Q: What does DFT (r2SCAN) give for LaYTa2O8 (#5) (+0.75% (001) biaxial strain)?
A: The strain energy Es is 0.954 meV/atom and the mean biaxial stress (tension positive) is 1.486 GPa.

Task: estimate the GFN1-xTB (tight binding) result for SnCSi6 (P-42m) (+2.25% uniaxial strain along [001], other dimensions held).
Answer: strain energy Es 4.213 meV/atom and uniaxial stress (tension positive) 2.947 GPa

Task: estimate the MS2 result for Mg3Sb2 (P-3m1) (+0.5% biaxial strain in the (11-20) plane).
Answer: strain energy Es 0.307 meV/atom and mean biaxial stress (tension positive) 0.386 GPa

Q: What does PET-MAD-S 1.6 (machine-learned potential) give for SnGeSi2O8 (Pmmm) (+3% biaxial strain in the (001) plane, other dimensions held)?
A: The strain energy Es is 36.21 meV/atom and the mean biaxial stress (tension positive) is 19.32 GPa.